Calculated properties

Crystal	System	Functional	Remark	Vertical level above valence band of monolayer MoS2 (charge +1 to +2) [eV]	Relaxation energy after the vertical transition (charge +1 to +2) [eV]	Mass-weighted displacement ΔQ between the charge states (+2/+1) [amu^½ Å]
Mo on Al's site near the interface of amorphous Al2O3 on monolayer MoS2	2.0 Å into the amorphous Al2O3 from interface 1, at a site bonded to 4 O	HSE06+D3(BJ)	one site in one model; includes a wider rearrangement of the stack; the defect moves or rebonds away from this site; not converged with the cell's size; this method missed its lab check; includes rebonding	0.34	1.30	5.7